Crystal  Space group  System  Method  Surface energy [J/m^2]
ZrNi4As2  P42/mnm  (001) surface, 9.3 Å film  GGA-PBEsol  1.9